DFT results

Task: estimate the WC result for ScCu₂InO₄ (P2/m) (remark: doubtful: it includes the strain energy of another functional's geometry).
Answer: formation energy -1.75 eV atom⁻¹

Task: estimate the rev-vdW-DF2 result for Ge₈SSe₅Te₂ (Pm).
Answer: formation energy -0.20 eV atom⁻¹